{"formula": "dissociation of adsorbed SiBrI₃ into SiBrI₂* and I* on Si-terminated C54 TiSi₂(111)", "xc": "harmonic transition-state theory on r2SCAN+rVV10//rev-vdW-DF2", "remark": "the same calculation in rev-vdW-DF2 missed its lab check on barriers", "log₁₀ of the forward rate constant kf (s⁻¹) at 200 °C": 10.6, "log₁₀ of the forward rate constant kf (s⁻¹) at 300 °C": 11.0, "log₁₀ of the forward rate constant kf (s⁻¹) at 400 °C": 11.3, "log10 kb (s⁻¹ per site, unit coverages) at 300 °C": 0.1, "log10 of the reaction probability per gas-surface collision at 300 °C": -0.8}